r2SCAN run on (111) BiGaO3 surface in C2/c, No. 15 finished: specific surface energy = 0.78 J m⁻²
r2SCAN+rVV10 run on (111) KBiRe2O6 surface in Pmn21, No. 31 (remark: may be polar) finished: specific surface energy = 1.03 J m⁻²
r2SCAN run on (001) Zr4RuSi4 surface in C2/m, No. 12 finished: specific surface energy = 1.90 J m⁻²
r2SCAN run on (001) RbLi(NO3)2 surface in P212121, No. 19 finished: specific surface energy = 0.19 J m⁻²
r2SCAN+U run on (2-1-13) Sr2CrOsO6 surface in R-3, No. 148 (remark: may be polar) finished: specific surface energy = 1.57 J m⁻²
r2SCAN+rVV10 run on (10-1) Tl2In2Se3 surface in P21/c, No. 14 finished: specific surface energy = 0.47 J m⁻²
r2SCAN run on (0001) Ni4Sb3Te2 surface in P63/mmc, No. 194, non-spin-polarized finished: specific surface energy = 0.07 J m⁻²
r2SCAN run on (210) TaMn surface in Pm-3m, No. 221, non-spin-polarized finished: specific surface energy = 3.66 J m⁻²
r2SCAN run on (11-2) Ti2Mn3Al surface in C2/m, No. 12 finished: specific surface energy = 1.87 J m⁻²
r2SCAN run on (01-12) Ti3NbMn6Al2 surface in P3m1, No. 156 finished: specific surface energy = 2.20 J m⁻²
r2SCAN+rVV10 run on (110) CdSnAs2 surface in Pna21, No. 33 finished: specific surface energy = 0.62 J m⁻²
r2SCAN run on (001) Fe3CoAl4 surface in P4/mmm, No. 123 finished: specific surface energy = 2.66 J m⁻²